First-principles data

| Compound | Space group | Theory | E_mix (ref. LiNbO₃ and LiTaO₃, both R3c) [meV/atom] |
|---|---|---|---|
| Li₂TaNbO₆ | R3, no. 146 | DFT (PBE) | 2.256 |